Computed values

[r2SCAN+rVV10 with HSE06 band edges] cubic InSb(110)/tetragonal InGaAs₂(112) [zincblende (110)] heterojunction: barrier height for holes going from the film to the substrate = 0.212 eV, barrier height for electrons going from the substrate to the film = -0.258 eV
[r2SCAN+rVV10 with HSE06 band edges] cubic NaCl(100)/cubic AlAs(100) heterojunction: barrier height for holes going from the film to the substrate = -4.18 eV, barrier height for electrons going from the substrate to the film = 0.523 eV
[r2SCAN+rVV10 with HSE06 band edges] P-6m2 GaSe(0001) on Pm-3m SrTiO3(100): barrier height for holes going from the film to the substrate = 1.55 eV, barrier height for electrons going from the substrate to the film = -0.00469 eV
[r2SCAN+rVV10 with HSE06 band edges] defect chalcopyrite ZnIn₂Se₄(100)/tetragonal Cu₂ZnSiTe₄(001) heterojunction: barrier height for holes going from the film to the substrate = -1.91 eV, barrier height for electrons going from the substrate to the film = -0.971 eV